Calculated properties

pristine Cu(111) after an uptake of 9.1 O atoms nm⁻², recoil ejection of Cu from the surface, one trajectory following a 7.825 eV push of Cu directly away from the surface along its normal, 6 Cu-Cu and 2 Cu-O bonds holding it, 0.75 Å beneath the uppermost atom, 0.66 nm² cell at 0 K by r2SCAN molecular dynamics (remark: may be off, as the trajectory didn't conserve energy well) => largest force drawing Cu back toward the surface 2.55 eV/Å, Cu rise at F_max 0.50 angstrom, outgoing angle θ_out measured from the normal as the Cu gets clear of the surface 26 degrees, kinetic energy of the outgoing copper atom transverse to the surface normal as it comes free 0.23 eV, kinetic energy of the substrate when Cu clears the surface 1.05 eV, Δr_max of the slab atoms as the ejected Cu comes clear 0.84 angstrom